the gas-phase reaction GeH3(SH) → GeH2 + H2S / PBE0-D3(BJ) (remark: not checked against measurements; the saddle lies below the separated products) / one-step enthalpic barrier at 298 K 192.6 kJ/mol / STS − S_reactants at 298 K and 1 bar, single step 6 J/(mol K)
gas-phase reaction Si(iPr)4 → SiH(iPr)3 + propene / ωB97M-V//PBE0-D3(BJ) (remark: not checked against measurements) / one-step enthalpic barrier at 298 K 361.3 kJ/mol / single-step Gibbs free energy barrier at 298 K and 1 bar 361 kJ/mol / single-step Gibbs free energy barrier at 500 K and 1 bar 359 kJ/mol / single-step Gibbs free energy barrier at 700 K and 1 bar 357 kJ/mol
gas-phase reaction SiHMe(OEt)2 + NH3 → SiMe(NH2)(OEt)2 + H2 / CCSD(T)//PBE0-D3(BJ) (remark: not checked against measurements; the barrier from the reactants' complex may be much higher) / enthalpy of activation at 298 K (one step, relative to separated reactants) 155.1 kJ/mol
gas-phase reaction WF6 + cyclo[NHSiH2NHSiH2] → W(NHSiH2NHSiH2F)F5, second reactant: a molecular model of a silazane ring of two Si; surface modeled: silicon nitride / PBE0-D3(BJ)//ωB97X-D3(BJ) (remark: not checked against measurements; a structure keeps a stray imaginary mode) / enthalpic barrier at 298 K from infinitely separated reactants along the singlet reaction path -0.1 kJ/mol
the gas-phase reaction W(NEtMe)5 → W(NHMe)(NEtMe)4 + C2H4 / ωB97M(2)//PBE0-D3(BJ) (remark: not checked against measurements) / one-step enthalpic barrier at 298 K 236.1 kJ/mol
gas-phase reaction Pt(CH2CHCH2)2 → Pt + CH2CHCH2CH2CHCH2 / CCSD(T)//PBE0-D3(BJ) (remark: the same calculation in ωB97M-V missed its lab check on main-group barriers; the saddle lies below the separated products; the products need a change of spin) / enthalpy barrier at 298 K for one step 214.4 kJ/mol
gas-phase reaction Bi(NHtBu)3 → Bi(NH2)(NHtBu)2 + Me2C=CH2 / r²SCAN-D4//PBE0-D3(BJ) (remark: not checked against measurements) / one-step enthalpic barrier at 298 K 241.5 kJ/mol
gas-phase reaction GaMe2(NHMe) → GaHMe2 + HN=CH2 / r²SCAN-D4//PBE0-D3(BJ) (remark: not checked against measurements; the saddle lies below the separated products) / one-step enthalpic barrier at 298 K 147.3 kJ/mol
gas-phase conversion of SiH2I2 to SiH3SiH2I via silylation by Si2H6 with release of SiH3I / r²SCAN-D4//ωB97X-D3(BJ) (remark: not checked against measurements) / enthalpic barrier at 298 K from infinitely separated reactants along the singlet reaction path 201.3 kJ/mol
metathesis reaction SiCl4 + Zn(C2H5)2 → SiCl3CH2CH3 + Zn(C2H5)Cl in the gas phase / PBE0-D3(BJ)//ωB97X-D3(BJ) (remark: not checked against measurements) / enthalpic barrier at 298 K from infinitely separated reactants along the singlet reaction path 82.3 kJ/mol
gas-phase reaction Si(CH3)3(NHSi(CH3)3) + C6H5OH → Si(CH3)3(OC6H5) + Si(CH3)3(NH2), second reactant: a molecular model of a phenolic hydroxyl; surface modeled: an oxidised carbon mask, or a resist / r²SCAN-D4//ωB97X-D3(BJ) (remark: not checked against measurements; part of the path wasn't followed, so the barrier may be higher) / enthalpic barrier at 298 K from infinitely separated reactants along the singlet reaction path 71.9 kJ/mol
gas-phase reaction Se(OEt)2 + NH3 → Se(NH2)(OEt) + EtOH / ωB97M(2)//PBE0-D3(BJ) (remark: not checked against measurements; the barrier from the reactants' complex may be much higher) / enthalpy of activation at 298 K (one step, relative to separated reactants) 141.0 kJ/mol
gas-phase reaction Se(NEtMe)2 → SeH(NEtMe) + MeN=CHMe / CCSD(T)//PBE0-D3(BJ) (remark: not checked against measurements) / one-step enthalpic barrier at 298 K 178.9 kJ/mol
gas-phase reaction Al(CH3)Br2 → AlBr + CH3Br / PBE0-D3(BJ) (remark: the same calculation in ωB97M-V missed its lab check on main-group barriers) / enthalpy barrier at 298 K for one step 398.0 kJ/mol / transition-state entropy relative to reactants at 298 K and 1 bar, one step 15 J/(mol K)
gas-phase reaction ScCp3 + HF → ScCp2F + CpH / ωB97M-V//PBE0-D3(BJ) (remark: not checked against measurements; the reactants first form a complex; the barrier from the reactants' complex may be much higher) / enthalpy of activation at 298 K (one step, relative to separated reactants) -54.2 kJ/mol / one-step Gibbs activation energy at 298 K and 1 bar with respect to the free reactants -14 kJ/mol / one-step Gibbs activation energy at 500 K and 1 bar with respect to the free reactants 14 kJ/mol / one-step Gibbs activation energy at 700 K and 1 bar with respect to the free reactants 43 kJ/mol
gas-phase reaction Hf(NHMe)4 → HfH(NHMe)3 + HN=CH2 / CCSD(T)//PBE0-D3(BJ) (remark: not checked against measurements; the saddle lies below the separated products) / one-step enthalpic barrier at 298 K 169.1 kJ/mol
gas-phase reaction Ti(NHEt)(NMe2)3 → TiH(NMe2)3 + HN=CHMe / r²SCAN-D4//PBE0-D3(BJ) (remark: not checked against measurements; the saddle lies below the separated products) / one-step enthalpic barrier at 298 K 179.0 kJ/mol
gas-phase reaction SiF3(O2CH) → SiHF3 + CO2 / CCSD(T)//PBE0-D3(BJ) (remark: not checked against measurements) / one-step enthalpic barrier at 298 K 243.0 kJ/mol
metathesis reaction HfCl4 + SiH2I2 → HfCl3I + SiH2ClI in the gas phase / CCSD(T)//ωB97X-D3(BJ) (remark: not checked against measurements; its basis overbinds saddles with such heavy atoms, so the barrier is probably too low) / enthalpic barrier at 298 K from infinitely separated reactants along the singlet reaction path 78.6 kJ/mol
gas-phase reaction ZnBr2 + H2S → ZnBr(SH) + HBr / r²SCAN-D4//PBE0-D3(BJ) (remark: not checked against measurements; the saddle lies below the separated products; the barrier from the reactants' complex may be much higher) / enthalpy of activation at 298 K (one step, relative to separated reactants) 22.0 kJ/mol
gas-phase reaction AlH2(CH3CH(CH3)O) → AlH2(CH3) + CH3CHO / PBE0-D3(BJ) (remark: the same calculation in ωB97M-V missed its lab check on main-group barriers; the saddle lies below the separated products) / enthalpy barrier at 298 K for one step 150.0 kJ/mol / transition-state entropy relative to reactants at 298 K and 1 bar, one step -5 J/(mol K)
gas-phase reaction Si(NEtMe)4 + NH3 → Si(NH2)(NEtMe)3 + HNEtMe / ωB97M-V//PBE0-D3(BJ) (remark: not checked against measurements; the barrier from the reactants' complex may be much higher) / enthalpy of activation at 298 K (one step, relative to separated reactants) 167.1 kJ/mol / one-step Gibbs activation energy at 298 K and 1 bar with respect to the free reactants 221 kJ/mol / one-step Gibbs activation energy at 500 K and 1 bar with respect to the free reactants 256 kJ/mol / one-step Gibbs activation energy at 700 K and 1 bar with respect to the free reactants 290 kJ/mol
gas-phase reaction Zr(OiPr)4 + H2S → Zr(OiPr)3(SH) + iPrOH / ωB97M-V//PBE0-D3(BJ) (remark: not checked against measurements; the saddle lies below the separated products; the barrier from the reactants' complex may be much higher) / enthalpy of activation at 298 K (one step, relative to separated reactants) 9.2 kJ/mol / one-step Gibbs activation energy at 298 K and 1 bar with respect to the free reactants 64 kJ/mol / one-step Gibbs activation energy at 500 K and 1 bar with respect to the free reactants 102 kJ/mol / one-step Gibbs activation energy at 700 K and 1 bar with respect to the free reactants 139 kJ/mol
gas-phase ligand exchange Si(CH3)3(N(CH3)2) + Zn(C2H5)2 → Si(CH2CH3)(CH3)3 + Zn(N(CH3)2)(C2H5) / PW6B95-D3(BJ)//ωB97X-D3(BJ) (remark: not checked against measurements) / enthalpic barrier at 298 K from infinitely separated reactants along the singlet reaction path 115.3 kJ/mol
gas-phase reaction Hf(CH3O)(MeCp)2(CH3) + Si(OH)(NH2)3 → Hf(OSi(NH2)3)(MeCp)2(CH3) + CH3OH, second reactant: a molecular model of a silanol on nitride; surface modeled: silicon nitride / r²SCAN-D4//ωB97X-D3(BJ) (remark: not checked against measurements) / enthalpic barrier at 298 K from infinitely separated reactants along the singlet reaction path -11.6 kJ/mol
gas-phase reaction Al(CH3CH(CH2)CH3)2Br → AlH(CH3CH(CH2)CH3)Br + CH3C(CH2)CH3 / r²SCAN+rVV10//PBE0-D3(BJ) (remark: the same calculation in ωB97M-V missed its lab check on main-group barriers; the saddle lies below the separated products) / enthalpy barrier at 298 K for one step 89.8 kJ/mol
the gas-phase ligand exchange MoCl5 + SiH2I2 → MoCl4I + SiH2ClI / PBE0-D3(BJ)//ωB97X-D3(BJ) (remark: not checked against measurements) / activation enthalpy at 298 K relative to the separated reactants on the doublet surface 48.2 kJ/mol
the gas-phase protolysis SiH2Cl2 + HI → SiHCl2I + H2 / PBE0-D3(BJ)//ωB97X-D3(BJ) (remark: the same calculation in ωB97M-V missed its lab check on activation energies) / enthalpic barrier at 298 K from infinitely separated reactants along the singlet reaction path 135.7 kJ/mol
gas-phase reaction Al(N(CH3)2)2(hfac) → Al(CH3NCH2)(hfac) + HN(CH3)2, hfac: hexafluoroacetylacetonate / PBE0-D3(BJ) (remark: the same calculation in ωB97M-V missed its lab check on main-group barriers; the saddle lies below the separated products) / enthalpy barrier at 298 K for one step 215.3 kJ/mol / transition-state entropy relative to reactants at 298 K and 1 bar, one step -7 J/(mol K)
gas-phase reaction BCl3 + N2H4 → BCl2NHNH2 + HCl / CCSD(T)//ωB97X-D3(BJ) (remark: the same calculation in ωB97M-V missed its lab check on activation energies) / enthalpic barrier at 298 K from infinitely separated reactants along the singlet reaction path 5.8 kJ/mol
gas-phase reaction SeHEt → SeH2 + C2H4 / r²SCAN-D4//PBE0-D3(BJ) (remark: not checked against measurements) / one-step enthalpic barrier at 298 K 230.4 kJ/mol
gas-phase oxidative addition Rh(C2H4)2(acac) + NH3 → RhH(C2H4)2(acac)(NH2), acac: acetylacetonate / ωB97M-V//ωB97X-D3(BJ) (remark: this method missed its lab check on activation energies) / enthalpic barrier at 298 K from infinitely separated reactants along the singlet reaction path 159.5 kJ/mol